Simulation summary

| Formula | Case | Method | Remark | ΔE_uptake of the ligand [eV] |
|---|---|---|---|---|
| a-HfOF2 | reaction Hf(hfac)2* + F* + Hhfac(g) → Hf(hfac)3* + HF(g) at a top Hf atom (originally bonded to 6 F), periodic surface cell, 1.39 nm² in area | RPBE//r2SCAN+rVV10 | not checked against measurements; a state may be metastable; crowded by its periodic images; one site of one small amorphous model | 2.93 |
| F-terminated m-HfO2(-111) (18.3 F nm⁻²) | reaction Hf* + F* + Si(CH3)3(OCH3)(g) → Hf(OCH3)* + SiF(CH3)3(g) at a top Hf atom (originally bonded to already come out onto the surface, 6.3 Å from its site, and has 6 F), with surface reconstruction, 1.31 nm² surface cell | ωB97M-V//r2SCAN+rVV10 | not checked against measurements; includes a rearrangement of the surface; the surface has many rebuilt forms, and lower ones may exist; the surface is metastable, as it has a lower form | -0.46 |
| fluorinated (0001)-oriented alpha-phase Al2O3, fluorine areal density 15.3×10¹⁴ cm⁻² | reaction Al* + F* + SiH4(g) → AlH* + SiH3F(g) at a top Al atom (originally bonded to 3 O and 3 F), periodic surface cell, 1.37 nm² in area | ωB97M-V//r2SCAN+rVV10 | not checked against measurements | 1.01 |
| ZrF4(-111) in the β phase | reaction Zr(PMe3)* + PMe3(g) → Zr(PMe3)2* at a top Zr atom (originally bonded to 6 F), periodic surface cell, 1.80 nm² in area | ωB97M-V//r2SCAN+rVV10 | not checked against measurements; a state may be metastable | -0.67 |
| (100) HfF4 with one additional HfF4 unit | reaction Hf* + F* + CH4(g) → Hf(CH3)* + HF(g) at the added Hf atom (originally bonded to 6 F), periodic surface cell, 1.52 nm² in area | HSE06-D3(BJ)//r2SCAN+rVV10 | not checked against measurements | 2.21 |
| rutile SnO2(110) fluorinated to a coverage of 9.3 F atoms/nm² | reaction Sn(hfac)2* + F* + Hhfac(g) → Sn(hfac)3* + HF(g) at a top Sn atom (originally bonded to 5 O and 1 F), periodic surface cell, 1.29 nm² in area | RPBE//r2SCAN+rVV10 | not checked against measurements; a state may be metastable; crowded by its periodic images; sensitive to the slab's thickness | 1.36 |
| surface site with coordination number 5 on α-AlF3(01-12) | reaction AlBr2* + F* + SiBr4(g) → AlBr3* + SiFBr3(g) at a top Al atom (originally bonded to 5 F), periodic surface cell, 1.92 nm² in area | RPBE//r2SCAN+rVV10 | not checked against measurements; a state may be metastable | 0.25 |
| fluorinated monoclinic HfO2(-111), with 18.3 F per nm² | reaction Hf(C2H5)* + F* + Zn(C2H5)2(g) → Hf(C2H5)2* + ZnF(C2H5)(g) at a top Hf atom (originally bonded to already come out onto the surface, 6.3 Å from its site, and has 6 F), in a rebuilt form of the surface, 1.31 nm² cell | HSE06-D3(BJ)//r2SCAN+rVV10 | not checked against measurements; the surface has many rebuilt forms, and lower ones may exist; the surface is metastable, as it has a lower form | 1.13 |
| CuCl2(001) | reaction Cu* + CO(g) → Cu(CO)* at a top Cu atom (originally bonded to 4 Cl), 1.67 nm² cell | HSE06-D3(BJ)//r2SCAN+rVV10 | not checked against measurements; a lower magnetic state may exist; an electron also moves, which the equation doesn't show; its electronic state is in doubt | 1.53 |
| fluorinated wurtzite ZnO(10-10), with 11.9 F per nm² | reaction Zn* + F* + SiBr4(g) → ZnBr* + SiFBr3(g) at a top Zn atom (originally bonded to 4 F and 1 O), 1.34 nm² cell | RPBE//r2SCAN+rVV10 | not checked against measurements; the surface is metastable, as it has a lower form | -0.95 |
| clean In2O3(111) slab with the bixbyite structure | reaction In* + H(Me2amd)(g) → In(Me2amd)* + H* (on O) (Me2amd = N,N'-dimethylacetamidinate) at a top In atom (originally bonded to 5 O), periodic surface cell, 1.78 nm² in area | HSE06-D3(BJ)//r2SCAN+rVV10 | not checked against measurements | -1.86 |
| fluorinated β-Ga2O3(010), with 11.6 F per nm² | reaction Ga(OCH3)2* + F* + CH3OH(g) → Ga(OCH3)3* + HF(g) at a top Ga atom (originally bonded to 3 F and 2 O), 1.37 nm² cell | r2SCAN+rVV10 | not checked against measurements; a state may be metastable; the surface is metastable, as it has a lower form | 0.12 |